1. Ca2CdSb2 (Cmc21), (100) surface, 9.2 Å film: HSE12+SOC (remark: doubtful: it includes the strain energy of another functional's geometry) surface energy σ 0.78 J/m²